Formula, Symmetry, System, Method, Remark, Formation energy [eV per atom]
BiSi2TaO8, I-4m2, -, DFT-LDA, doubtful: it includes the strain energy of another functional's geometry, -2.75
Bi2Sb2Se3Te2S, Cm, -, PBE+D3(BJ), -, -0.26
In3Ga2As5, Cm, -, GGA-PBE, -, -0.27
Ga4Te2SeS, Pm, -, GGA-PBE, doubtful: it includes the strain energy of another functional's geometry, -0.46
α-SnO, P4/nmm, "sheet, 1 layer", PBE+D3, doubtful: it includes the strain energy of another functional's geometry, -1.20
Sn5Si3, P-43m, -, MS2, doubtful: it includes the strain energy of another functional's geometry, 0.18
TlInI2, -, isolated sheet, GGA-PBEsol, doubtful: it includes the strain energy of another functional's geometry, -0.57
YLuB4C4, P4/m, -, DFT-LDA, -, -0.49